First-principles data

## tellurium-doped R3m InGaZnO4 with a dopant concentration of 1.4×10²¹ cm⁻³ (11.1% of the gallium sites), Ga/Zn layer-ordered crystal, periodic neutral dopants on C_s sites, pristine r2SCAN cell, no SOC
LAK on r2SCAN geometries results
remark: not checked against measurements; another form is close in energy, and other methods may prefer it
doped-to-undoped conduction band velocity ratio at the filling level for one electron per dopant, corrected for supercell band folding: 0.92
unfolded conduction-band spectral weight at the Fermi level expected for one electron per dopant: 72 %
site-projected CB weight on Te (at the filling level for 1 electron/dopant): 7.6 %
pre-doping CB weight on the replaced atom at E_F for 1 e⁻ per dopant: 1.9 %

## In-site-doped In2O3 (Ia-3) with [Bi]/([Bi] + [In]) = 1.56% (4.8×10²⁰ cm⁻³), periodic neutral impurity centers of point group -3, first coordination shell of 6 O, pristine r2SCAN lattice vectors, non-SOC calculation
DFT-r2SCAN results
remark: not checked against measurements; another form is close in energy, and other methods may prefer it
doped-to-undoped conduction band velocity ratio at the filling level for one electron per dopant, corrected for supercell band folding: 0.93
unfolded conduction-band spectral weight at the Fermi level expected for one electron per dopant: 88 %
site-projected CB weight on Bi (at the filling level for 1 electron/dopant): 1.4 %
pre-doping CB weight on the replaced atom at E_F for 1 e⁻ per dopant: 0.9 %

## Zn2SnO4 (P4122) doped with Hf on 6.25% of the Sn sites (7.7×10²⁰ cm⁻³), regularly spaced neutral dopants, constrained to the pristine r2SCAN cell, no SO coupling
LAK on r2SCAN geometries results
remark: not checked against measurements
doped-to-undoped conduction band velocity ratio at the filling level for one electron per dopant, corrected for supercell band folding: 0.99
unfolded conduction-band spectral weight at the Fermi level expected for one electron per dopant: 98 %
site-projected CB weight on Hf (at the filling level for 1 electron/dopant): 0.3 %
pre-doping CB weight on the replaced atom at E_F for 1 e⁻ per dopant: 1.4 %

## GaAlAs2 (P-4m2) containing 1.4×10²¹ Te atoms/cm³ in place of 6.25% of the As atoms, chemically ordered alloy, periodic neutral impurities, r2SCAN lattice of the undoped host, spin-orbit coupling neglected
LAK on r2SCAN geometries results
remark: not checked against measurements
Fermi-surface band velocity as a fraction of the undoped band's, corrected for folding by the dopant superlattice: 0.99
Fermi-surface spectral weight of the unfolded band: 98 %
Te character of the band at the Fermi surface: 4.4 %
projected weight of the undoped band on the atom to be replaced, at the Fermi surface: 2.5 %

## AlN (P63mc) with Se on 1.39% of the N sites (6.7×10²⁰ cm⁻³), periodic array of neutral dopants, at the undoped r2SCAN lattice, site symmetry m, no spin-orbit coupling
LAK on r2SCAN geometries results
remark: not checked against measurements
doped-to-undoped conduction band velocity ratio at the filling level for one electron per dopant, corrected for supercell band folding: 0.90
unfolded conduction-band spectral weight at the Fermi level expected for one electron per dopant: 78 %
site-projected CB weight on Se (at the filling level for 1 electron/dopant): 1.0 %
pre-doping CB weight on the replaced atom at E_F for 1 e⁻ per dopant: 0.7 %

## silicon-doped cubic SrTiO3 (space group Pm-3m), 6.25% Ti-site substitution, 1.0×10²¹ cm⁻³, regularly spaced neutral dopants, constrained to the pristine r2SCAN cell, no SO coupling
DFT-r2SCAN results
remark: not checked against measurements
doped-to-undoped conduction band velocity ratio at the filling level for one electron per dopant, corrected for supercell band folding: 0.97
unfolded conduction-band spectral weight at the Fermi level expected for one electron per dopant: 84 %
site-projected CB weight on Si (at the filling level for 1 electron/dopant): 0.1 %
pre-doping CB weight on the replaced atom at E_F for 1 e⁻ per dopant: 6.1 %

## 2H-stacked MoSe2 (P63/mmc) in which silicon substitutes for 2.08% of the selenium atoms (impurity density 6.7×10²⁰ cm⁻³), layered bulk crystal, periodic neutral dopants, pristine r2SCAN+rVV10 cell, no SOC
HSE06 on r2SCAN+rVV10 geometries results
remark: not checked against measurements
normalised unfolded VB group velocity vs. the undoped VB, at the one-hole-per-dopant Fermi level: 0.82
Bloch spectral weight retained by the unfolded valence band at the level corresponding to one hole per dopant: 81 %
Si share of the valence band at the Fermi level for one hole per dopant: 0.8 %
valence-band projection onto the replaced host atom prior to doping, at the Fermi level of one hole per dopant: 0.5 %

## α-Ga2O3 (R-3c) with H on 1.04% of the O sites (6.5×10²⁰ cm⁻³), periodic array of neutral dopants, at the undoped r2SCAN lattice, no spin-orbit coupling
DFT-r2SCAN results
remark: not checked against measurements
Fermi-surface band velocity as a fraction of the undoped band's, corrected for folding by the dopant superlattice: 0.91
Fermi-surface spectral weight of the unfolded band: 91 %
H character of the band at the Fermi surface: 0.4 %
projected weight of the undoped band on the atom to be replaced, at the Fermi surface: 0.5 %

## α-Ga2O3 (R-3c) with a 3.12% Ce fraction on the Ga sublattice (1.3×10²¹ cm⁻³), regularly spaced neutral dopants, constrained to the pristine r2SCAN cell, no SO coupling
LAK on r2SCAN geometries results
remark: not checked against measurements; dopant states pin the Fermi level, so the carrier count is an estimate
doped-to-undoped conduction band velocity ratio at the filling level for one electron per dopant, corrected for supercell band folding: 0.97
unfolded conduction-band spectral weight at the Fermi level expected for one electron per dopant: 90 %
site-projected CB weight on Ce (at the filling level for 1 electron/dopant): 3.3 %
pre-doping CB weight on the replaced atom at E_F for 1 e⁻ per dopant: 1.7 %

## anatase TiO2 (I41/amd) containing 9.1×10²⁰ cm⁻³ substitutional Cl on O sites (1.56% site fraction), periodic array of neutral dopants, undoped r2SCAN lattice, site symmetry m, no SOC
LAK on r2SCAN geometries results
remark: not checked against measurements; another form is close in energy, and other methods may prefer it
Fermi-surface band velocity as a fraction of the undoped band's, corrected for folding by the dopant superlattice: 0.93
Fermi-surface spectral weight of the unfolded band: 92 %
Cl character of the band at the Fermi surface: 0.1 %
projected weight of the undoped band on the atom to be replaced, at the Fermi surface: 0.0 %

## γ-InSe (R3m) doped with Cd on 2% of the In sites (3.4×10²⁰ cm⁻³), bulk, supercell with neutral dopants, site next to 3 Se and 1 In in the upper (+z) half-layer, fixed undoped r2SCAN+rVV10 lattice, Wyckoff site symmetry 3m, spin-orbit coupling omitted
r2SCAN on r2SCAN+rVV10 geometries results
remark: not checked against measurements; another form is close in energy, and other methods may prefer it
Fermi-surface band velocity as a fraction of the undoped band's, corrected for folding by the dopant superlattice: 0.98
Fermi-surface spectral weight of the unfolded band: 90 %
Cd character of the band at the Fermi surface: 2.4 %
projected weight of the undoped band on the atom to be replaced, at the Fermi surface: 0.6 %

## Ca-doped GaSb (F-43m, 5.5×10²⁰ cm⁻³, 3.12% of Ga sites substituted), periodic array of neutral dopants, undoped r2SCAN+rVV10 lattice, site symmetry 3m, no SOC
LAK on r2SCAN geometries results
remark: not checked against measurements; another form is close in energy, and other methods may prefer it
Fermi-surface band velocity as a fraction of the undoped band's, corrected for folding by the dopant superlattice: 0.90
Fermi-surface spectral weight of the unfolded band: 75 %
Ca character of the band at the Fermi surface: 1.1 %
projected weight of the undoped band on the atom to be replaced, at the Fermi surface: 0.8 %

## ZnO (space group P63mc) with 1.39% Sr occupancy of the Zn sites (5.9×10²⁰ Sr atoms per cm³), regularly spaced neutral dopants, constrained to the pristine r2SCAN cell, no SO coupling
DFT-r2SCAN results
remark: not checked against measurements
doped-to-undoped conduction band velocity ratio at the filling level for one electron per dopant, corrected for supercell band folding: 1
unfolded conduction-band spectral weight at the Fermi level expected for one electron per dopant: 97 %
site-projected CB weight on Sr (at the filling level for 1 electron/dopant): 0.2 %
pre-doping CB weight on the replaced atom at E_F for 1 e⁻ per dopant: 0.6 %

## S-doped InSb (F-43m, 4.5×10²⁰ cm⁻³, 3.12% of Sb sites substituted), regular array of uncharged dopant atoms, r2SCAN+rVV10-optimized cell of the undoped host, spin-orbit effects omitted
LAK on r2SCAN geometries results
remark: not checked against measurements
Fermi-surface band velocity as a fraction of the undoped band's, corrected for folding by the dopant superlattice: 0.98
Fermi-surface spectral weight of the unfolded band: 90 %
S character of the band at the Fermi surface: 3.7 %
projected weight of the undoped band on the atom to be replaced, at the Fermi surface: 1.5 %

## ZnO (P63mc) with Bi on 2.78% of the Zn sites (1.2×10²¹ cm⁻³), periodic array of neutral dopants, at the undoped r2SCAN lattice, no spin-orbit coupling
LAK on r2SCAN geometries results
remark: not checked against measurements
Fermi-surface band velocity as a fraction of the undoped band's, corrected for folding by the dopant superlattice: 0.91
Fermi-surface spectral weight of the unfolded band: 83 %
Bi character of the band at the Fermi surface: 4.1 %
projected weight of the undoped band on the atom to be replaced, at the Fermi surface: 1.2 %

## AlAs (F-43m) with Si on 6.25% of the Al sites (1.4×10²¹ cm⁻³), periodic array of neutral dopants, at the undoped r2SCAN lattice, no spin-orbit coupling
TASK on r2SCAN geometries results
remark: not checked against measurements
Fermi-surface band velocity as a fraction of the undoped band's, corrected for folding by the dopant superlattice: 0.87
Fermi-surface spectral weight of the unfolded band: 70 %
Si character of the band at the Fermi surface: 18 %
projected weight of the undoped band on the atom to be replaced, at the Fermi surface: 3.8 %

## heavily hafnium-doped GaN (P63mc, 6.25% of the gallium replaced, 2.7×10²¹ dopant atoms/cm³), regularly spaced neutral dopants, constrained to the pristine r2SCAN cell, no SO coupling
DFT-r2SCAN results
remark: not checked against measurements; the mass is rough, as the band is strongly mixed
Fermi-surface band velocity as a fraction of the undoped band's, corrected for folding by the dopant superlattice: 0.86

## Zn2SnO4 (P4122) doped to 1.5×10²¹ cm⁻³ with Mo on the Zn sublattice (6.25% of sites), periodically repeated neutral dopants, site with 6 O neighbors, r2SCAN lattice constants of the pristine host, no SOC
DFT-r2SCAN results
remark: not checked against measurements
Fermi-surface band velocity as a fraction of the undoped band's, corrected for folding by the dopant superlattice: 0.96
Fermi-surface spectral weight of the unfolded band: 97 %
Mo character of the band at the Fermi surface: 2.3 %
projected weight of the undoped band on the atom to be replaced, at the Fermi surface: 1.1 %

## 4H-SiC (P63mc) with O on 2.78% of the Si sites (1.3×10²¹ cm⁻³), periodic array of neutral dopants, site beside 4 C (hexagonal), at the undoped r2SCAN lattice, site symmetry m, no spin-orbit coupling
LAK on r2SCAN geometries results
remark: not checked against measurements; another form is close in energy, and other methods may prefer it
doped-to-undoped conduction band velocity ratio at the filling level for one electron per dopant, corrected for supercell band folding: 0.92
unfolded conduction-band spectral weight at the Fermi level expected for one electron per dopant: 80 %
site-projected CB weight on O (at the filling level for 1 electron/dopant): 2.2 %
pre-doping CB weight on the replaced atom at E_F for 1 e⁻ per dopant: 2.0 %

## Br-doped ZnTe (F-43m, 5.6×10²⁰ cm⁻³, 3.12% of Te sites substituted), regular array of uncharged dopant atoms, r2SCAN+rVV10-optimized cell of the undoped host, spin-orbit effects omitted
TASK on r2SCAN geometries results
remark: not checked against measurements
Fermi-surface band velocity as a fraction of the undoped band's, corrected for folding by the dopant superlattice: 0.98
Fermi-surface spectral weight of the unfolded band: 93 %
Br character of the band at the Fermi surface: 3.4 %
projected weight of the undoped band on the atom to be replaced, at the Fermi surface: 1.4 %

## MgZnO2 (Pmc2₁) with 1.56% Cl on the O site, 6.6×10²⁰ Cl atoms/cm³, ordered alloy, periodic array of neutral dopants, site beside 2 Mg and 2 Zn, at the undoped r2SCAN lattice, site symmetry m, no spin-orbit coupling
LAK on r2SCAN geometries results
remark: not checked against measurements; another form is close in energy, and other methods may prefer it
Fermi-surface band velocity as a fraction of the undoped band's, corrected for folding by the dopant superlattice: 0.99
Fermi-surface spectral weight of the unfolded band: 98 %
Cl character of the band at the Fermi surface: 0.8 %
projected weight of the undoped band on the atom to be replaced, at the Fermi surface: 1.0 %

## heavily antimony-doped GaN (P63mc, 2.78% of the nitrogen replaced, 1.2×10²¹ dopant atoms/cm³), regularly spaced neutral dopants, constrained to the pristine r2SCAN cell, no SO coupling
LAK on r2SCAN geometries results
remark: not checked against measurements
doped-to-undoped conduction band velocity ratio at the filling level for one electron per dopant, corrected for supercell band folding: 0.98
unfolded conduction-band spectral weight at the Fermi level expected for one electron per dopant: 89 %
site-projected CB weight on Sb (at the filling level for 1 electron/dopant): 1.0 %
pre-doping CB weight on the replaced atom at E_F for 1 e⁻ per dopant: 1.7 %

## wurtzite CdSe (P6₃mc) in which In replaces 6.25% of the Cd atoms, a dopant density of 1.1×10²¹ cm⁻³, regular array of uncharged dopant atoms, r2SCAN+rVV10-optimized cell of the undoped host, spin-orbit effects omitted
DFT-r2SCAN results
remark: not checked against measurements; the mass is rough, as the band is strongly mixed
Fermi-surface band velocity as a fraction of the undoped band's, corrected for folding by the dopant superlattice: 0.93

## O-site-doped In2O3 (Ia-3) with [Se]/([Se] + [O]) = 1.04% (4.8×10²⁰ cm⁻³), regularly spaced neutral dopants, constrained to the pristine r2SCAN cell, no SO coupling
TASK on r2SCAN geometries results
remark: not checked against measurements
doped-to-undoped conduction band velocity ratio at the filling level for one electron per dopant, corrected for supercell band folding: 1
unfolded conduction-band spectral weight at the Fermi level expected for one electron per dopant: 98 %
site-projected CB weight on Se (at the filling level for 1 electron/dopant): 0.7 %
pre-doping CB weight on the replaced atom at E_F for 1 e⁻ per dopant: 0.4 %